rhombohedral LiAlO2 (space group R-3m), same cell size and shape as LiRhO2 / DFT (PBEsol) / minimum optical phonon frequency ω_min at the Γ point (imaginary modes negative): 162.1 1/cm / mean high-frequency relative permittivity: 3.339 / orientationally averaged refractive index in the long-wavelength limit: 1.827 / optical anisotropy Δn (ne − no): -0.120 [experiment: unstrained LiAlO2 (phase not stated): refractive index 1.624 (at 589 nm, in the basal plane)]
Ca2AsI (space group R-3m) / DFT (PBEsol) / minimum optical phonon frequency ω_min at the Γ point (imaginary modes negative): 62.11 1/cm / mean high-frequency relative permittivity: 6.572 / Tr(κL)/3 at 300 K: 1.932 W/m-K / lattice thermal conductivity perpendicular to the c axis at 300 K: 2.242 W/m-K / c-axis lattice thermal conductivity at 300 K: 1.313 W/m-K / direction-averaged lattice contribution to the thermal conductivity at 300 K with every element isotopically pure: 1.939 W/m-K